DFT results

When the Co$_\text{Al}$ defect in α-Al$_2$O$_3$ (charge +1, spin 1/2, about C3 symmetry, nucleus: Al with 6 O at 1.84 to 2.04 Å, 3.57 Å from the atom with the most spin, mean of 3 alike) is calculated with PBEsol on HSE06 geometries, the quadrupole coupling eQVzz/h of ²⁷Al is 3.21 MHz and the net spin on the atom (in its Voronoi cell) is 0.001 electrons.
We ran DFT-HSE06 on a Ti$_\text{Al}$-C$_\text{N}$ pair in wurtzite AlN [P6$_3$mc] (charge -1, spin 1/2, about Cs symmetry, nucleus: Al with 4 N at 1.85 to 1.90 Å, 3.14 Å from the atom with the most spin, mean of 2 alike) (remark: the sign means little, as η is near 1) and found that its quadrupole coupling eQVzz/h of ²⁷Al is 2.84 MHz and its field-gradient asymmetry η is 0.90.